Within r2SCAN+rVV10, the reaction Mg-O + HF → Mg-F + H-O of one molecule with one Mg-O bond in amorphous MgSiO3 (at one 2.02 Å bond picked for a low product, with the attacked Mg bonded to 5 O, and the leaving O to 1 Si and 2 Mg at angles of 91° and 137° to the bond, in the product) (remark: a learned potential made the glass; other bonds change too) is found to have a Bader charge on Mg at the site of attack of 1.74 e, a QTAIM charge of the leaving O atom of -1.53 e, an AIM charge on the fluorine atom from the reactant molecule of -0.87 e and a net Bader charge on the transferring H of 0.67 e. The reaction Mg-O + H2O → Mg-OH + H-O of one molecule with one Mg-O bond in MgAl<sub>2</sub>O<sub>4</sub> glass (at one 2.2 Å bond picked as typical, with the attacked Mg bonded to 5 O, and the leaving O to 2 Al and 2 Mg at angles of 90°, 95° and 106° to the bond, before the molecule comes) was studied in r2SCAN+rVV10 (remark: a learned potential made the glass), where its Bader charge on Mg at the site of attack equals 1.68 e and its QTAIM charge of the leaving O atom equals -1.67 e.